Calculated properties

crystal  symmetry  case  functional  remark  result
ordered MoAs0.5P0.5  Pmm2  -  r²SCAN  -  volume 15 Å³ per atom
AcBiCd2O6  R3  -2.4% biaxial strain parallel to (0001)  GGA-PBEsol  -  electron effective mass m* 0.26 m_e
Hf6RuSeTe  P-6  -  GGA-PBEsol  -  volume 20 Å³ per atom
Gd2Mn4Sn4Y  Immm  -  PET-OMat-S (machine-learned potential)  not the ground state  lowest q = 0 optical phonon frequency ν_opt (minus sign if imaginary) 19.36 cm^-1
Cu3Ni  P4/mmm  -  GGA-PBEsol  -  density of states within about 0.2 eV of the Fermi energy 0.580 states/eV per atom; mean Fermi speed 4.839 10⁵ m/s
MgTiF6  P-31c  -  GGA-PBEsol  -  volume 12 Å³ per atom
Co4Ga3Ge  R-3m  lattice fixed to that of Co4Ga3Sn  r²SCAN  -  magnetization M 0.3 μB per atom
Au2KPSe4  I222  -  GGA-PBEsol  -  electron effective mass m* 0.66 m_e
CCl2F3I  Cmce  uniaxial strain ∥ [001]: -2.4%  rev-vdW-DF2  -  mh* (harmonic average over directions) 1.454 m_e
MnPd11  Immm  +1.6% biaxial strain in the (001) plane  r²SCAN  not the ground state  magnetization M 0.7 μB per atom
VAu  Pm-3m  -  WC  -  mean Fermi speed 4.090 10⁵ m/s; near-EF spin polarization 22.00 %; maximum local spin moment 1.871 μ_B
As4Te3  R-3m  -  SevenNet-l3i5 (machine-learned potential)  -  ΔEf 0.0 eV per atom
ordered GaP0.6As0.4  C2  -1% biaxial strain parallel to (010)  rSCAN  -  mh* (harmonic average over directions) 0.204 m_e
C8H10N2O6  P1  uniaxial strain ∥ [100]: -1.2%  PBEsol+D3(BJ)  -  calculated VBM–CBM gap 2.6 eV
C3Mn4O  Cmmm  -  r²SCAN  -  ρ 6.169 g/cm^3; nearest-neighbor distance averaged over all atoms 2.057 angstrom; length of lattice vector a 5.924 angstrom; lattice parameter b 8.412 angstrom; c-axis length 2.936 angstrom; mean distance d_avg of the 6 nearest atoms from the Mn site 2.092 angstrom
CoCr2Se4  C2/m  -  GGA-PBEsol  -  length of lattice vector a 12.33 angstrom; lattice parameter b 3.597 angstrom; c-axis length 6.192 angstrom; ρ 6.606 g/cm^3; nearest-neighbor distance averaged over all atoms 2.438 angstrom; lattice angle β of the conventional cell 118.8 deg